[SOGGA11] Hg₃MgS₄ (Amm2): minimum optical phonon frequency ω_min at the Γ point (imaginary modes negative) = 28.46 1/cm
[DFT (PBEsol)] Co₅Fe₆Ni (Immm): minimum optical phonon frequency ω_min at the Γ point (imaginary modes negative) = 52.02 1/cm